Calculated properties

Task: estimate the N12 result for the ScZrTi₂P₂ (100) surface (I4mm) (slab thickness = 7.3 Å).
Answer: calculated band gap 0.00 eV

Task: estimate the HISS result for the Mo₃Ru₂Ni (11-20) surface (P-6m2) (slab thickness = 6.8 Å).
Answer: calculated band gap 0.00 eV

Task: estimate the WC result for Ga₂AsSb (P2₁).
Answer: calculated band gap 0.00 eV
In the lab, GaAs0.5Sb0.5 (alloy, F-43m) shows a band gap of 0.81 eV.

Q: What does HSE06 give for Ag₄TeSeS₄ (Cm)?
A: The calculated band gap is 0.00 eV.

Q: What does HSE06 give for the Mg₄La₂PtPd (010) surface (Amm2) (slab thickness = 4.3 Å)?
A: The calculated band gap is 0.00 eV.

Q: What does PBEsol give for the MnCO₃ (001) surface (P2/c) (slab thickness = 11.6 Å) (remark: not the ground state)?
A: The calculated band gap is 1.74 eV.

Task: estimate the LDA result for the alpha-Po (311) surface (slab thickness = 7.0 Å).
Answer: calculated band gap 0.00 eV
In the lab, bulk Po (Pm-3m) shows a band gap of 0 eV (metallic, no gap).

Q: What does HISS give for Pb₃SnSe₄ (P4/mmm)?
A: The calculated band gap is 0.32 eV.

Task: estimate the PBEsol result for the (11-20) surface of Pb3SSe2 (P-3m1) (6.4 Å film).
Answer: calculated band gap 0.00 eV

Q: What does r2SCAN give for the Ta₂CN (11-20) surface (P3m1) (slab thickness = 6.5 Å)?
A: The calculated band gap is 0.00 eV.

Q: What does HSE06 give for the Pt₃Cu₄ (11-20) surface (R3m) (slab thickness = 6.7 Å)?
A: The calculated band gap is 0.00 eV.

Q: What does HSEsol give for the Pb₅S₂Se₃ (010) surface (Immm) (slab thickness = 12.1 Å)?
A: The calculated band gap is 1.61 eV.

Task: estimate the HISS result for Y₃ScGe₈ (C222).
Answer: calculated band gap 0.00 eV

Q: What does rev-vdW-DF2 give for the (010) surface of SrGaBi (Pnma) (9.7 Å film) (remark: doubtful: the gap is so narrow that the bands may be crossed or inverted)?
A: The calculated band gap is 0.06 eV.

Task: estimate the r²SCAN+D4 result for GaAl₂B₂As₅ (R3m).
Answer: calculated band gap 0.52 eV

Task: estimate the HSE06 result for the Hf₄BiAsP₂ (11-20) surface (P-6m2) (slab thickness = 9.3 Å).
Answer: calculated band gap 0.00 eV

Task: estimate the HISS result for the HfMo₂N₃ (10-10) surface (P6₃22) (slab thickness = 13.0 Å).
Answer: calculated band gap 0.00 eV

Task: estimate the HSE12s result for Nb₅Mo₄Cu (P4/mmm).
Answer: calculated band gap 0.00 eV

Task: estimate the PBEsol result for TaNbV₁₀ (C2/m).
Answer: calculated band gap 0.00 eV

Task: estimate the PBEsol+DMFT result for the (001) surface of Ta5Nb2 (I4/mmm) (11.5 Å film).
Answer: calculated band gap 0.00 eV

Q: What does PBEsol+DMFT give for the Sc₃RhCo₂ (101) surface (P4/mmm) (slab thickness = 8.9 Å)?
A: The calculated band gap is 0.00 eV.

Task: estimate the HSE06 result for the Ce₂Ru₂Al (010) surface (Cmce) (slab thickness = 9.9 Å).
Answer: calculated band gap 0.00 eV

Q: What does OFR2 give for Ca2Ir2Al3 (C2/m)?
A: The calculated band gap is 0.00 eV.

Task: estimate the optB88-vdW result for the (100) surface of LaZr2Ir2 (I4/mmm) (9.0 Å film).
Answer: calculated band gap 0.00 eV